DFT results

When Ru(0001) on LaAlO₃(11−20) is calculated with r2SCAN+rVV10 (remark: this method failed a lab check: a work of adhesion's change between two substrates), the separation work is 1.47 J/m2, the work of adhesion (limited to the metal's work of cohesion) is 1.47 J/m2 and the contact angle is 123 °. We ran r2SCAN+rVV10 on Ge(100) with a SrHfO₃(010) overlayer and found that its ideal work of adhesion is 1.14 J/m2, its closest approach of atoms across the junction is 1.87 Å and its potential energy step across the interfacial dipole layer is -1.11 eV. We ran r2SCAN+rVV10 on hexagonal BN(0001) with an Ir(111) overlayer (remark: this method failed a lab check: work of separation) and found that its ideal work of separation (W_sep) is 0.56 J/m2. When MoSe₂(0001) with a SrNbO₃(010) overlayer is calculated with r2SCAN+rVV10 (remark: this method failed a lab check: work of separation), the ideal work of separation (W_sep) is 1.04 J/m2. When F-43m AlAs(110) on I-42d CdGeAs2(100) is calculated with r2SCAN+rVV10, the ideal work of separation (W_sep) is 0.84 J/m2, the d_min (film–substrate) is 2.38 Å and the dipole potential step across the interface is 0.70 eV. When CuInTe₂(110) with a RuO₂(100) overlayer is calculated with r2SCAN+rVV10 (remark: this method failed a lab check: work of separation), the ideal work of separation (W_sep) is 0.92 J/m2. We ran r2SCAN+rVV10 on ZnAl₂S₄(111) with a MoO₃(100) overlayer and found that its ideal work of separation (W_sep) is 0.60 J/m2, its d_min (film–substrate) is 1.82 Å and its dipole potential step across the interface is 0.56 eV. We ran r2SCAN+rVV10 on P-6m2 WN(0001) on I41/amd Sn(101) and found that its ideal work of separation (W_sep) is 3.34 J/m2, its d_min (film–substrate) is 2.82 Å and its work function difference (WN minus Sn) is 1.09 eV.